Simulation summary

BaV15F48 (P-1)
functional: r²SCAN+U
energy of formation: -3.20 eV/atom

AgBi15O8F32 (P1)
functional: r²SCAN+rVV10
density: 8.62 g/cm³
energy above competing phases: 33 meV/atom
cohesive energy: 3.96 eV/atom

TlAgMgHgS4 (I-4)
functional: r2SCAN
shear modulus: 15 GPa
Young's modulus: 42 GPa

Y4PdGa12 (Im-3m)
functional: r2SCAN
energy of formation: -0.64 eV/atom

Hf3CuBe5 (Cmc2_1)
functional: r2SCAN
density: 8.84 g/cm³
cohesive energy: 4.83 eV/atom
states at Fermi level: 0.573 per eV per atom

URu2Si2 (I4/mmm)
functional: r2SCAN
remark: the magnetic order is undecided
largest atomic moment: 2.26 μB
magnetisation: 0.33 T
size of the spin polarisation at Fermi level: 3 %
lead of parallel spins over the best other order: 0.0 meV per magnetic atom
experiment: ordered moment = 0.03 μB (CeCu2Si2 type, for U)

Cs3K3Ba4Ta2O12 (C2/m)
functional: HSE06
theoretical band gap: 3.98 eV

Li2CaTiO4 (I-42m)
functional: r²SCAN+U
shear modulus: 36 GPa
Young's modulus: 95 GPa